Compound, Space group, Case, Theory, Remark, Result
V3GaC2 (vanadium gallium carbide), P6_3/mmc, -, DFT (r2SCAN), -, "single-axis rms displacement u_rms (V, 298 K) 0.051 Å; single-axis rms displacement u_rms (Ga, 298 K) 0.076 Å; single-axis rms displacement u_rms (C, 298 K) 0.057 Å"
KCu3Se2 (potassium copper selenide), C2/m, -, r²SCAN with spin–orbit coupling, "The undoped crystal's own electrons and holes change the coefficient by 10 μV/K or more up to 10¹⁹ per cm³ at 600 K and up to 10²⁰ at 900 K, and the second set's often at heavier doping and lower temperature too. Those values, of which some even have their sign reversed, hang on the gap, and on giving electrons and holes the same relaxation time. r2SCAN usually makes a gap too narrow. HSE06 gives these bands a gap of 1.02 eV", "ratio of electrical conductivity to relaxation time along the highest-conductivity axis at room temperature without doping 0.0021 ×10¹⁸ per Ω m s; ratio of electrical conductivity to relaxation time along the highest-conductivity axis at 600 K without doping 0.18 ×10¹⁸ per Ω m s; ratio of electrical conductivity to relaxation time along the highest-conductivity axis at 900 K without doping 1.0 ×10¹⁸ per Ω m s; relaxation-time-normalized conductivity at room temperature (undoped, second-highest principal value) 0.0016 ×10¹⁸ per Ω m s; relaxation-time-normalized conductivity at 600 K (undoped, second-highest principal value) 0.17 ×10¹⁸ per Ω m s; relaxation-time-normalized conductivity at 900 K (undoped, second-highest principal value) 0.94 ×10¹⁸ per Ω m s"
MgAs2O4, P4_2/mbc, T/K = 600, DFT (r2SCAN), -, 50% thermal conductivity accumulation frequency 53 cm-1; 90% thermal conductivity accumulation frequency 362 cm-1
double perovskite LiBa2ReO6, -, -, DFT (r2SCAN), -, highest phonon frequency ω_max 812 cm-1; centroid of the phonon DOS 316 cm-1; θD (from mean phonon frequency) 606 K; largest gap in the vibrational density of states (VDOS) 87 cm-1; vibrational energy at 0 K 58.7 meV atom⁻¹; heat capacity per unit mass at constant volume and 298 K 0.353 J g⁻¹ K⁻¹